Calculated properties

At the r2SCAN+rVV10//rev-vdW-DF2 level, the reaction RhCl(PF3)2* + BH2* → Rh(PF3)2* + BH2Cl* on Rh(100) (remark: this method puts whole depositions too far uphill; a bond is so stretched that an adsorbate may be little more than its pieces; a ligand is bound by another atom than usual) shows a reaction energy at infinite separation of the adsorbed species of 0.94 eV.
At the r2SCAN+rVV10//rev-vdW-DF2 level, the loss of one H atom from adsorbed CH$_2$C(O)CHC(CH$_2$)O to the Ir(100) surface, leaving CH$_2$C(O)CHC(CH)O* and H* (remark: not checked against measurements) shows a reaction energy at infinite separation of the adsorbed species of -0.11 eV.
According to r2SCAN+rVV10//rev-vdW-DF2, Al(CH$_3$CH(CH$_2$)CH$_3$)3Cl(ad) → Al(CH$_3$CH(CH$_2$)CH$_3$)3(ad) + Cl(ad) on NiAl(100) (Al-terminated) (remark: this method puts whole depositions too far uphill) has a reaction energy at infinite separation of the adsorbed species of -0.31 eV.
According to rev-vdW-DF2, Al(CH$_3$)$_2$ClI(ads) → Al(CH$_3$)$_2$Cl(ads) + I(ads) on Al/Cu-terminated η2-CuAl(001) in the b < c < a axis setting (remark: this method puts whole depositions too far uphill) has a reaction energy at infinite separation of the adsorbed species of -0.37 eV.
At the r2SCAN+rVV10//rev-vdW-DF2 level, CH$_3$C(C)NH$_2$(a) → CH$_2$C(C)NH$_2$(a) + H(a) on CoSi$_2$(110)-Co/Si (remark: not checked against measurements) shows a reaction energy at infinite separation of the adsorbed species of 0.08 eV.